{"compound": "methylated amorphous SiO2 as a model for SiOCH, with 2.8 Si–CH3 nm⁻² and 1.4 OH nm⁻²", "system": "reaction C6H15OSi* + H* → C6H16OSi at a full inhibitor layer of (tert-butyl)(dimethylamino)dimethylsilane (bound by SiMe2(tBu)(NMe2) + H* → SiC6H15* + C2H7N; 0.7 per nm²), 1.45 nm² supercell", "method": "ωB97M-V//r²SCAN+rVV10", "remark": "r2SCAN+rVV10 missed its lab check on layers' densities and losses; from a constrained structure, not a true saddle; one patch of a glass that a learned potential made; the products lie above the transition state; the saddle may be that of another motion; the slab may have a lower form", "barrier height [eV]": 5.70}
{"compound": "a-InGaZnO4 at a low density of 5.53 g/cm³", "system": "In atom (bonded to 5 O; 3.93 Å from the defect) at an O vacancy holding one H (charge -1; as H on metal; the missing O was bonded to 3 In and 1 Ga; nearest metals Zn at 1.4 Å, In at 1.8 Å, In at 2.3 Å, Ga at 3.0 Å and Ga at 3.5 Å)", "method": "HSE06 on r²SCAN geometries", "remark": "such values missed their lab check, which had only other elements; a learned potential made the glass; metals trap two of the electrons, and in HSE06 such forms are almost never as stable as charge +1; includes a lasting rearrangement of the glass", "¹¹⁵In C_Q [MHz]": 148}
{"compound": "surface reaction BHCl2_ads → BCl2_ads + H_ads on single-crystal Ru(0001)", "method": "harmonic transition-state theory on r²SCAN+rVV10//rev-vdW-DF2", "remark": "the same calculation in rev-vdW-DF2 missed its lab check on barriers", "log10 of the forward rate constant in s⁻¹ at 200 °C": 12.4, "log10 of the forward rate constant in s⁻¹ at 300 °C": 12.6, "log10 of the forward rate constant in s⁻¹ at 400 °C": 12.8, "log10 of the site-normalized backward rate constant in s⁻¹ at unit coverages, 300 °C": 12.2, "common logarithm of the reaction probability per molecule striking the surface from the gas at 300 °C": 0.0}
{"compound": "a-HfO2 (6.7 OH/nm²)", "system": "reaction HfCl4 → HfCl3* + Cl* at a full inhibitor layer of acetic acid (bound by AcOH + OH* → C2H3O2* + H2O; 6.7 per nm²), A = 1.19 nm², P = 10 Pa", "method": "transition-state theory on HSE06-D3(BJ)//r²SCAN+rVV10", "remark": "not checked against measurements; from a constrained structure, not a true saddle; one patch of a glass that a learned potential made; other bonds change too; with estimated vibrations", "activation energy for reaction out of the adsorbed state from the Arrhenius equation at 250 °C [eV]": 4.31, "log10 of the forward rate constant from the adsorbed state (s⁻¹) at 250 °C": -28.5, "log10 of the reactive uptake coefficient at 250 °C": -32.0}
{"compound": "diamond cubic Si", "system": "Ni interstitial (Ni_i), in the energetically most favorable arrangement on its migration route", "method": "DFT (r2SCAN)", "remark": "a rival form or path lies close; this method missed its lab check", "algebraically smallest eigenvalue of Pij, the elastic dipole tensor, in the 0 charge state (positive if the crystal expands) [eV]": 1.9, "intermediate principal elastic dipole component, charge 0 (sign convention: positive = expansive) [eV]": 1.9, "largest principal value of the elastic dipole tensor in charge state 0 (positive for lattice expansion) [eV]": 4.0}